Relaxed structures from a DFT study of Mo on Al's site near the interface of amorphous Al2O3 on amorphous InGaZnO4

They can include metastable forms and reference structures, such as a clean host or a free molecule. Learned potentials proposed many of the starting structures, and made any amorphous part.

A periodic cell (Al51Ga20In20MoO158Zn20, charge -3), relaxed in r2SCAN:
270
Lattice="11 0 0 0 11 0 0 0 25.6374" pbc="T T T"
O 7.605 9.564 0.047
O 0.292 9.934 0.156
Ga 8.418 3.711 0.32
In 2.622 4.036 0.469
Zn 6.966 0.261 0.746
Zn 3.608 0.607 0.765
In 9.393 9.076 1.014
O 8.936 5.319 1.111
O 3.982 5.529 1.06
In 3.47 7.585 1.147
O 1.346 7.754 1.127
O 5.835 3.184 1.23
Ga 5.76 5.109 1.248
In 10.924 6.144 1.159
O 6.287 7.225 1.183
O 3.049 2.304 1.633
O 9.266 2.647 1.569
O 3.365 9.818 1.578
O 0.469 0.921 1.712
Zn 0.182 2.882 1.71
Zn 1.469 9.774 1.834
O 1.04 4.572 2.113
O 5.74 0.349 2.288
O 8.778 10.633 2.341
O 9.661 7.536 2.515
Ga 5.815 2.137 2.712
Ga 10.352 0.3 3.045
O 6.375 5.369 2.992
Zn 8.474 5.836 3.046
O 4.202 7.646 3.103
Ga 2.808 2.099 3.459
Zn 8.921 2.876 3.466
O 0.393 9.746 3.483
In 4.292 9.908 3.527
O 1.119 6.782 3.736
O 7.281 2.031 3.791
O 4.552 2.704 3.936
O 2.821 0.369 3.999
Ga 1.342 4.928 3.973
Ga 10.758 8 3.958
O 6.17 9.242 4.037
In 7.362 10.902 4.053
O 1.44 3.034 4.214
Zn 4.956 4.652 4.224
O 9.423 4.529 4.258
In 6.003 7.239 4.257
O 10.09 1.431 4.45
Zn 2.905 7.167 4.485
O 3.154 5.193 4.667
O 7.903 6.792 4.989
Zn 1.617 10.244 5.046
O 3.067 8.954 5.215
O 5.897 0.591 5.513
O 8.653 10.094 5.489
Zn 10.981 3.057 5.597
O 6.176 4.097 5.643
Ga 5.499 2.363 5.754
O 10.613 8.188 5.751
O 0.762 4.991 5.886
In 8.298 4.869 6.009
O 4.959 6.872 6.105
In 9.69 0.595 6.457
O 3.785 2.488 6.554
In 2.598 4.255 6.601
In 8.579 8.235 6.556
O 0.761 10.806 6.722
Zn 0.249 6.629 6.766
O 9.451 2.744 6.86
In 3.974 8.434 7.086
Zn 2.499 1.048 7.2
O 1.229 2.578 7.152
O 9.38 6.319 7.34
Zn 5.684 5.588 7.411
In 6.16 10.9 7.45
O 3.931 10.603 7.491
O 1.786 7.746 7.62
O 6.721 8.862 7.579
Ga 0.765 9.315 7.85
O 5.964 2.052 7.864
O 7.352 4.604 7.9
O 8.178 0.521 7.966
O 4.013 4.683 8.108
Ga 4.383 2.839 8.448
In 7.927 2.639 8.463
O 10.084 8.929 8.514
In 0.093 2.86 8.852
Zn 8.612 5.599 9.023
O 3.191 1.561 9.231
O 4.166 8.577 9.209
O 5.94 6.405 9.28
O 1.759 9.921 9.382
Ga 3.622 10.47 9.398
O 9.39 3.836 9.575
Zn 2.309 7.69 9.607
In 6.489 8.429 9.712
O 1.633 3.848 9.83
O 10.279 1.142 9.856
In 8.476 10.728 9.977
Ga 10.111 7.971 10.134
O 5.268 10.903 10.145
Ga 4.786 5.331 10.218
O 4.774 3.421 10.265
O 8.502 7.045 10.312
O 0.604 6.943 10.396
O 7.65 1.78 10.491
Zn 0.617 10.948 10.57
O 3.252 6.367 10.73
Zn 5.761 1.736 10.78
Ga 2.748 2.678 10.816
O 10.251 9.466 11.32
O 1.824 1.198 11.519
In 9.232 2.746 11.496
In 1.34 5.245 11.46
O 3.307 9.325 11.826
Zn 7.611 6.219 11.916
Ga 4.244 7.511 11.928
O 5.478 5.9 11.982
O 5.843 8.536 12.003
O 10.938 3.721 12.092
O 2.88 3.919 12.236
Zn 4.982 10.416 12.161
O 8.171 4.444 12.369
O 4.989 1.347 12.52
O 10.101 1.2 12.888
Ga 9.886 8.899 13.039
Ga 0.965 1.245 13.109
Zn 4.293 4.746 13.144
O 8.332 7.784 13.133
Ga 2.298 9.047 13.337
O 3.295 7.299 13.482
O 0.588 8.182 13.513
O 0.843 5.464 13.703
Ga 6.709 8.473 13.716
Al 0.069 3.92 13.823
Ga 5.888 2.089 13.866
O 1.518 10.706 13.947
O 7.722 2.203 13.956
Al 7.922 4.017 14.036
O 5.854 3.969 14.106
O 6.347 10.223 14.083
O 1.082 2.58 14.342
O 9.543 9.899 14.537
Al 0.696 6.86 14.689
In 9.296 1.023 14.817
O 9.591 3.81 14.824
O 7.583 5.489 15.046
O 3.131 9.167 15.125
O 5.78 7.513 15.156
O 4.1 5.618 15.262
Al 3.713 7.436 15.278
Al 5.825 5.346 15.445
O 5.372 1.429 15.536
O 10.216 7.142 15.613
Al 1.96 10.373 15.661
Al 6.258 10.888 15.693
O 2.022 6.746 15.815
O 3.103 3.335 15.884
Al 9.858 8.906 15.961
Al 1.432 2.477 16.115
Al 2.529 5.01 16.098
Al 8.626 6.46 16.145
O 7.895 0.255 16.276
O 2.255 0.934 16.335
O 8.212 8.241 16.344
O 10.575 1.839 16.448
O 0.763 4.218 16.442
O 0.473 9.606 16.399
Al 4.604 2.72 16.516
Al 9.908 3.548 16.675
O 5.752 4.073 16.785
O 5.578 9.693 16.783
Al 6.501 8.096 16.874
O 8.093 2.807 17.224
O 9.03 5.091 17.226
O 4.078 7.615 17.298
O 6.86 6.323 17.364
Al 7.312 4.366 17.586
O 2.768 10.104 17.733
Al 7.944 1.157 17.788
Al 4.247 9.27 17.84
O 2.678 5.167 17.88
O 4.284 1.898 18.009
O 1.576 2.482 18.129
Al 1.008 9.518 18.104
Al 2.642 0.98 18.182
Al 2.824 6.839 18.314
O 10.332 3.435 18.541
Al 1.193 4.275 18.471
O 1.444 7.888 18.566
O 10.258 9.04 18.644
O 6.517 0.526 18.652
Al 10.932 1.753 18.716
O 6.761 8.456 18.694
O 9.361 0.787 18.783
O 0.901 0.139 18.874
O 0.175 5.696 18.885
Al 7.276 6.771 19.134
Al 9.513 4.984 19.198
O 7.504 4.685 19.337
O 9.004 6.783 19.349
Al 10.756 7.379 19.28
Al 5.134 1.472 19.505
O 4.602 9.324 19.645
Al 9.535 10.27 19.676
Al 6.431 9.94 19.76
O 3.349 0.828 19.941
O 3.535 6.727 19.947
O 1.947 4.215 20.298
O 6.023 6.373 20.356
O 0.489 1.857 20.502
O 5.981 2.792 20.464
O 8.03 10.132 20.499
Al 4.906 7.745 20.74
Al 1.033 0.143 20.757
Al 6.226 4.607 20.757
O 5.627 0.323 20.886
O 9.814 4.662 20.934
O 2.116 9.682 20.883
Al 3 5.445 21.026
O 0.158 7.42 21.005
Al 3.797 10.424 20.977
O 10.476 10.36 21.118
Al 1.366 2.994 21.438
O 6.246 8.752 21.492
O 4.451 4.628 21.719
Al 6.661 1.649 21.783
Al 0.125 5.72 21.787
Al 1.694 8.112 21.794
O 3.694 8.173 22.044
O 1.89 6.24 22.141
Al 7.627 9.62 22.144
O 8.299 2.352 22.214
O 7.211 4.812 22.302
Al 8.925 4.178 22.385
O 2.741 2.433 22.477
O 1.073 0.392 22.567
O 0.515 3.961 22.614
O 3.91 10.939 22.753
Al 4.191 3.324 22.903
Al 10.638 10.226 22.899
O 7.093 0.151 22.989
O 9.086 9.055 22.979
O 5.618 2.281 23.109
O 9.86 5.907 23.055
Al 2.518 0.849 23.334
O 0.752 8.788 23.261
Al 5.417 0.042 23.729
Al 6.653 5.675 23.736
Al 9.393 7.447 23.715
Al 4.167 8.085 23.712
Al 8.705 1.694 23.843
O 5.279 6.734 23.957
O 10.022 0.54 24.137
O 7.728 7.024 24.146
O 9.358 3.537 24.158
Al 0.148 3.93 24.31
O 5.35 9.336 24.254
O 4.129 3.525 24.644
O 2.808 8.096 24.762
O 2.216 0.567 24.995
Al 1.033 8.407 25.029
Al 5.76 2.686 25.074
O 6.698 4.543 25.11
O 7.549 1.99 25.18
O 1.013 5.182 25.163
O 10.287 7.649 25.214
O 5.214 0.91 25.254
O 0.616 2.579 25.317
Mo 6.434 8.008 25.279
Al 0.485 0.762 25.488

A periodic cell (Al51Ga20In20MoO158Zn20, charge -1), relaxed in r2SCAN:
270
Lattice="11 0 0 0 11 0 0 0 25.6374" pbc="T T T"
O 7.47 9.441 0.245
O 0.206 9.907 0.181
Ga 8.343 3.702 0.289
In 2.524 3.907 0.463
Zn 6.836 0.193 0.687
Zn 3.544 0.525 0.662
O 5.785 7.194 0.795
In 9.317 9.041 1.05
Ga 5.652 5.184 1.147
O 8.903 5.304 1.085
O 3.815 5.414 1.107
In 3.439 7.507 1.08
O 5.748 3.21 1.209
In 10.901 6.115 1.21
O 1.286 7.754 1.159
O 3.302 9.747 1.483
O 3.051 2.197 1.613
O 9.108 2.622 1.59
O 0.391 0.902 1.732
Zn 0.005 2.84 1.707
Zn 1.408 9.716 1.828
O 0.944 4.449 2.151
O 5.664 0.27 2.284
O 8.733 10.578 2.426
O 9.598 7.504 2.526
Ga 5.726 2.076 2.604
O 6.33 5.487 2.882
Zn 8.405 5.795 2.984
O 4.221 7.642 3.048
Ga 10.307 0.259 3.083
Ga 2.78 2.004 3.421
In 4.217 9.832 3.43
Zn 8.816 2.839 3.5
O 0.351 9.7 3.488
O 1.014 6.682 3.67
O 7.139 2.01 3.762
O 4.528 2.644 3.912
O 2.812 0.295 4.018
Ga 1.291 4.842 3.975
Ga 10.701 7.952 3.966
Zn 4.962 4.657 4.08
In 7.343 10.876 4.128
O 9.346 4.514 4.229
O 1.537 2.967 4.318
Zn 2.826 7.092 4.301
In 5.985 7.284 4.296
O 5.99 9.339 4.361
O 10.054 1.44 4.459
O 3.157 5.154 4.567
O 7.894 6.826 4.978
Zn 1.567 10.166 5.038
O 2.943 8.821 5.117
O 8.732 10.029 5.46
Ga 5.614 2.37 5.551
O 6.158 4.146 5.555
Zn 0.069 2.951 5.664
O 10.63 8.104 5.766
O 6.459 0.814 5.891
O 0.807 4.906 5.89
In 8.289 4.921 5.976
O 5.002 6.788 6.121
In 2.732 4.084 6.445
In 9.731 0.535 6.461
O 4.04 2.325 6.61
In 8.62 8.201 6.57
O 0.811 10.751 6.738
Zn 0.256 6.529 6.763
O 9.63 2.653 6.98
In 3.844 8.285 6.951
Zn 2.636 0.924 7.15
O 1.419 2.543 7.19
O 4.079 10.397 7.344
Zn 5.635 5.394 7.389
O 9.376 6.285 7.393
O 1.717 7.674 7.626
In 6.29 10.807 7.671
O 7.379 4.442 7.813
O 6.978 8.8 7.779
Ga 0.78 9.287 7.904
O 8.373 0.417 8.107
O 3.979 4.515 8.071
In 8.037 2.552 8.492
O 6.02 1.86 8.606
Ga 4.357 2.705 8.561
O 10.08 9.037 8.633
In 0.204 3.066 8.824
Zn 8.496 5.524 9.028
O 4.156 8.32 9.075
O 3.254 1.191 9.155
Ga 3.812 10.219 9.249
O 5.919 6.114 9.288
O 1.899 9.771 9.377
O 10.858 1.161 9.634
O 9.385 3.809 9.642
Zn 2.241 7.602 9.594
In 6.29 8.152 9.656
O 5.613 10.402 9.883
In 9.284 10.877 9.94
O 1.717 3.867 10.009
Zn 1.56 0.521 10.146
Ga 9.984 7.885 10.143
Ga 4.688 5.265 10.333
O 8.312 7.058 10.257
O 4.564 3.391 10.397
O 0.496 6.918 10.407
Zn 6.06 1.306 10.535
O 8.013 1.486 10.585
O 3.197 6.39 10.786
Ga 2.899 2.958 11.184
O 9.792 9.363 11.313
In 1.273 5.322 11.577
O 2.169 1.375 11.739
In 9.172 2.832 11.661
O 3.386 9.345 11.834
O 5.437 5.907 12.03
Zn 7.526 6.25 11.955
Ga 4.226 7.493 11.986
O 5.897 8.466 11.997
O 5.208 1.222 12.248
O 10.931 3.716 12.164
Zn 5.055 10.316 12.277
O 8.132 4.513 12.429
O 2.863 4.189 12.535
O 10.136 1.143 12.831
Ga 0.961 1.287 13.097
Ga 9.818 8.9 13.086
O 8.324 7.715 13.248
Ga 2.31 9.138 13.331
Zn 4.371 4.871 13.425
O 0.585 8.263 13.433
O 3.275 7.356 13.537
Ga 5.947 2.02 13.679
O 0.691 5.553 13.696
O 7.794 2.189 13.835
Ga 6.713 8.44 13.761
Al 10.998 3.981 13.899
O 1.526 10.759 13.956
O 5.871 3.821 14.059
Al 7.757 4.049 14.081
O 6.304 10.197 14.064
O 0.984 2.604 14.371
Al 0.721 6.963 14.644
O 9.52 9.921 14.573
In 9.321 1.048 14.797
O 9.492 3.865 14.869
O 7.485 5.57 15.067
O 3.139 9.248 15.127
Al 3.684 7.528 15.336
O 5.781 7.623 15.254
O 5.342 1.443 15.373
O 4.164 5.717 15.366
O 10.258 7.217 15.579
Al 1.97 10.445 15.682
Al 6.216 10.93 15.658
O 3.098 3.422 15.835
O 2.014 6.79 15.795
Al 5.858 5.729 15.858
Al 8.702 6.48 16.021
Al 9.878 8.952 16.005
Al 1.427 2.557 16.11
Al 2.528 5.076 16.123
O 7.857 0.301 16.237
O 2.252 1.025 16.309
Al 4.65 2.791 16.366
O 0.733 4.28 16.412
O 8.256 8.229 16.385
O 0.478 9.665 16.412
O 10.553 1.882 16.505
Al 9.856 3.594 16.689
O 5.775 4.132 16.799
O 5.575 9.767 16.811
Al 6.571 8.237 16.946
O 8.953 5.169 17.214
O 8.09 2.814 17.26
O 4.009 7.691 17.318
O 6.677 6.417 17.413
Al 7.317 4.349 17.628
O 2.756 10.195 17.696
Al 7.936 1.147 17.782
O 4.356 1.949 17.872
O 2.632 5.222 17.904
Al 4.222 9.343 17.852
Al 2.682 1.09 18.129
O 1.577 2.57 18.121
Al 1.006 9.598 18.118
Al 1.116 4.344 18.441
Al 2.798 6.892 18.356
O 10.308 3.508 18.528
Al 10.898 1.789 18.635
O 1.465 7.987 18.629
O 6.532 0.523 18.674
O 6.829 8.541 18.722
O 10.26 9.066 18.675
O 9.343 0.773 18.779
O 0.117 5.79 18.777
O 0.899 0.219 18.861
Al 9.5 5.07 19.228
Al 7.268 6.837 19.191
O 7.528 4.782 19.34
Al 10.795 7.424 19.335
Al 5.18 1.537 19.405
O 9.008 6.864 19.48
O 4.557 9.381 19.647
Al 9.46 10.264 19.708
O 3.437 0.978 19.844
Al 6.43 9.951 19.833
O 3.508 6.707 19.97
O 6.079 2.824 20.349
O 1.746 4.347 20.369
O 5.981 6.416 20.371
O 0.392 1.92 20.461
O 8.005 10.209 20.62
Al 0.925 0.236 20.737
Al 6.229 4.639 20.724
Al 4.828 7.79 20.774
O 2.145 9.911 20.849
O 5.625 0.384 20.918
O 9.868 4.706 20.936
Al 3.833 10.617 20.925
Al 3.033 5.375 20.996
O 0.508 7.274 21.041
O 10.492 10.256 21.104
O 6.202 8.795 21.38
Al 1.253 3.014 21.452
O 4.48 4.505 21.594
Al 6.741 1.734 21.674
Al 1.699 8.448 21.752
Al 0.216 5.644 21.862
O 3.509 8.134 22.049
O 8.348 2.445 22.164
O 7.205 4.804 22.263
Al 7.478 9.648 22.281
O 2.659 2.438 22.426
Al 8.943 4.212 22.381
O 0.934 0.49 22.55
O 2.256 5.924 22.509
O 3.846 0.006 22.723
O 0.427 3.933 22.679
Al 4.141 3.271 22.839
Al 10.543 10.258 22.913
O 7.248 0.368 22.954
O 5.572 2.214 23.02
O 9.889 5.962 23.038
O 9.014 9.069 23.025
Al 2.419 0.85 23.302
O 0.744 8.886 23.261
Al 3.417 6.994 23.411
Al 5.427 0.251 23.541
Al 6.548 5.628 23.666
O 5.074 6.554 23.745
Al 9.287 7.435 23.729
Al 8.553 1.608 23.769
O 5.889 9.512 23.788
O 7.595 6.997 24.031
O 9.937 0.542 24.168
O 9.284 3.591 24.194
Al 0.053 3.913 24.374
O 4.068 3.471 24.588
O 2.652 7.798 24.729
O 2.112 0.533 24.96
Mo 6.259 8.131 24.962
Al 0.938 8.372 25.036
Al 5.702 2.698 25.078
O 6.604 4.543 25.079
O 5.173 0.877 25.198
O 7.465 2.006 25.155
O 0.952 5.149 25.215
O 10.211 7.632 25.216
O 0.565 2.561 25.36
Al 0.392 0.733 25.498

A periodic cell (Al51Ga20In20MoO158Zn20, charge +2, net moment 1 μB), relaxed in r2SCAN:
270
Lattice="11 0 0 0 11 0 0 0 25.6374" pbc="T T T"
O 7.488 9.391 0.125
O 0.207 9.885 0.184
Ga 8.358 3.676 0.298
In 2.521 3.873 0.455
Zn 6.871 0.175 0.701
Zn 3.531 0.485 0.663
O 5.671 7.275 0.78
In 9.35 9.009 1.018
O 8.896 5.285 1.102
O 3.807 5.382 1.146
O 5.75 3.173 1.22
Ga 5.628 5.112 1.155
In 10.889 6.083 1.199
In 3.366 7.463 1.164
O 1.247 7.74 1.182
O 3.279 9.726 1.534
O 3.038 2.167 1.625
O 9.119 2.602 1.605
O 0.382 0.873 1.725
Zn 0.017 2.816 1.697
Zn 1.39 9.74 1.834
O 0.929 4.43 2.171
O 5.7 0.212 2.306
O 8.693 10.544 2.357
O 9.579 7.49 2.521
Ga 5.719 2.029 2.604
O 6.313 5.502 2.864
Ga 10.261 0.241 3.047
Zn 8.396 5.778 2.992
O 4.212 7.612 3.094
Ga 2.769 1.985 3.432
Zn 8.809 2.829 3.506
O 0.31 9.692 3.481
In 4.194 9.808 3.463
O 1.016 6.668 3.687
O 7.144 1.977 3.75
O 4.529 2.612 3.912
Ga 10.696 7.935 3.948
O 2.798 0.281 4.041
Ga 1.289 4.826 3.981
Zn 4.958 4.627 4.065
In 7.314 10.854 4.12
O 9.32 4.503 4.243
In 5.966 7.266 4.317
O 10.037 1.404 4.438
O 1.538 2.951 4.351
Zn 2.819 7.062 4.355
O 5.966 9.321 4.399
O 3.159 5.125 4.567
O 7.866 6.806 4.986
Zn 1.528 10.155 5.028
O 2.908 8.81 5.125
O 8.713 10.015 5.443
O 6.156 4.126 5.539
Ga 5.601 2.352 5.559
Zn 0.058 2.946 5.682
O 10.601 8.086 5.745
O 6.474 0.811 5.897
O 0.808 4.899 5.898
In 8.273 4.895 5.987
O 4.969 6.78 6.128
In 9.699 0.531 6.439
In 2.721 4.04 6.43
O 4.03 2.292 6.608
In 8.616 8.187 6.567
O 0.774 10.742 6.721
Zn 0.249 6.53 6.75
O 9.571 2.64 6.917
In 3.829 8.291 6.952
Zn 2.627 0.914 7.169
O 1.392 2.528 7.208
O 4.071 10.389 7.325
Zn 5.613 5.393 7.408
O 9.366 6.27 7.378
O 1.699 7.687 7.611
In 6.301 10.79 7.663
O 7.367 4.438 7.815
O 6.983 8.775 7.766
Ga 0.772 9.3 7.912
O 3.967 4.492 8.028
O 8.39 0.398 8.107
In 8.043 2.543 8.491
O 6.033 1.858 8.602
Ga 4.369 2.704 8.567
O 10.072 9.037 8.618
In 0.229 3.057 8.877
Zn 8.492 5.517 9.031
O 4.154 8.319 9.058
O 3.283 1.169 9.152
Ga 3.831 10.214 9.24
O 5.897 6.114 9.287
O 1.906 9.767 9.362
O 10.915 1.109 9.548
O 9.396 3.793 9.617
Zn 2.234 7.603 9.586
In 6.279 8.145 9.656
O 5.671 10.377 9.794
In 9.324 10.897 9.945
O 1.737 3.891 10.005
Ga 9.973 7.891 10.137
Zn 1.6 0.503 10.172
O 8.299 7.069 10.226
O 4.563 3.41 10.38
Ga 4.694 5.279 10.382
O 0.479 6.915 10.367
Zn 6.086 1.256 10.524
O 8.04 1.483 10.56
O 3.197 6.417 10.782
Ga 2.911 2.985 11.196
O 9.763 9.372 11.291
In 1.271 5.345 11.577
O 2.175 1.404 11.73
In 9.142 2.83 11.707
O 3.396 9.386 11.815
O 5.439 5.937 12.04
Zn 7.53 6.288 11.971
Ga 4.23 7.522 11.983
O 5.905 8.492 11.962
O 10.922 3.724 12.14
O 5.233 1.228 12.221
O 8.129 4.546 12.406
Zn 5.024 10.335 12.387
O 2.88 4.231 12.52
O 10.143 1.13 12.793
Ga 0.961 1.307 13.089
Ga 9.822 8.934 13.085
O 8.324 7.751 13.217
Ga 2.309 9.158 13.319
O 0.584 8.281 13.391
Zn 4.367 4.898 13.461
O 3.273 7.393 13.523
Ga 5.964 2.044 13.656
O 0.677 5.581 13.661
O 7.821 2.217 13.766
Ga 6.717 8.453 13.761
Al 10.994 4.006 13.882
O 1.532 10.779 13.933
O 5.884 3.838 14.035
Al 7.757 4.089 14.07
O 6.278 10.207 14.057
O 0.986 2.632 14.346
Al 0.719 6.986 14.621
O 9.527 9.941 14.576
In 9.327 1.067 14.784
O 9.488 3.894 14.85
O 7.486 5.609 15.056
O 3.156 9.28 15.11
O 5.788 7.654 15.249
O 5.346 1.469 15.343
Al 3.68 7.557 15.335
O 4.171 5.749 15.356
O 10.259 7.243 15.554
Al 1.98 10.472 15.661
Al 6.204 10.951 15.656
O 3.1 3.453 15.813
O 2.013 6.812 15.768
Al 5.863 5.77 15.863
Al 8.711 6.504 16.018
Al 9.893 8.971 16.017
Al 1.431 2.579 16.089
Al 2.529 5.105 16.123
O 7.849 0.333 16.207
O 2.261 1.047 16.294
Al 4.655 2.823 16.342
O 0.737 4.302 16.401
O 8.266 8.253 16.392
O 0.509 9.673 16.394
O 10.557 1.905 16.467
Al 9.854 3.613 16.675
O 5.779 4.163 16.778
O 5.587 9.787 16.825
Al 6.586 8.261 16.959
O 8.094 2.845 17.236
O 8.954 5.194 17.213
O 4.01 7.707 17.32
O 6.676 6.446 17.421
Al 7.314 4.375 17.618
O 2.779 10.223 17.706
Al 7.945 1.179 17.752
O 4.364 1.984 17.853
O 2.634 5.243 17.905
Al 4.232 9.353 17.863
Al 2.702 1.115 18.108
O 1.582 2.583 18.113
Al 1.038 9.6 18.099
Al 1.114 4.361 18.42
Al 2.827 6.901 18.386
O 10.313 3.519 18.512
O 6.537 0.565 18.648
Al 10.913 1.805 18.627
O 10.275 9.058 18.622
O 9.356 0.798 18.74
O 1.491 7.998 18.654
O 6.828 8.558 18.748
O 0.117 5.796 18.785
O 0.889 0.213 18.857
Al 9.498 5.077 19.218
Al 7.281 6.85 19.201
O 7.511 4.804 19.336
Al 10.809 7.432 19.332
Al 5.186 1.582 19.384
O 9.019 6.875 19.501
Al 9.517 10.285 19.641
O 4.594 9.392 19.676
O 3.45 1.002 19.831
Al 6.434 10.017 19.785
O 3.549 6.718 19.996
O 6.068 2.85 20.376
O 1.737 4.387 20.404
O 6.032 6.462 20.441
O 0.412 1.923 20.455
O 8.036 10.224 20.53
Al 0.942 0.236 20.72
Al 6.242 4.664 20.739
Al 4.868 7.821 20.823
O 5.647 0.409 20.892
O 9.838 4.668 20.927
O 2.168 9.914 20.856
Al 3.846 10.644 20.909
Al 3.051 5.393 21.025
O 0.527 7.258 21.05
O 10.502 10.251 21.082
Al 1.268 3.017 21.449
O 6.205 8.855 21.538
O 4.507 4.532 21.637
Al 6.687 1.732 21.689
Al 1.731 8.434 21.742
Al 0.198 5.611 21.819
O 3.531 8.126 22.085
Al 7.629 9.665 22.142
O 8.311 2.356 22.206
O 7.225 4.782 22.296
O 2.665 2.448 22.445
Al 8.951 4.149 22.383
O 0.939 0.488 22.544
O 2.296 5.907 22.558
O 3.858 0.03 22.701
O 0.402 3.91 22.672
Al 4.15 3.278 22.856
Al 10.593 10.245 22.893
O 7.173 0.208 23.04
O 9.892 5.933 23.033
O 9.066 9.045 22.985
O 5.579 2.202 23.07
Al 2.423 0.849 23.294
O 0.783 8.872 23.269
Al 3.429 6.986 23.44
Al 5.385 0.189 23.606
Al 6.584 5.617 23.687
Al 9.326 7.419 23.698
Al 8.538 1.539 23.799
O 5.124 6.597 23.814
O 7.614 7.034 24.087
O 9.94 0.498 24.173
O 9.28 3.563 24.209
O 5.369 9.449 24.182
Al 0.054 3.896 24.367
O 4.081 3.479 24.611
O 2.69 7.773 24.791
O 2.116 0.504 24.953
Mo 6.241 8.123 24.965
Al 0.963 8.355 25.036
Al 5.698 2.663 25.08
O 6.615 4.554 25.121
O 5.17 0.877 25.248
O 7.47 1.963 25.187
O 0.952 5.122 25.23
O 10.22 7.614 25.206
O 0.575 2.543 25.358
Al 0.395 0.714 25.481
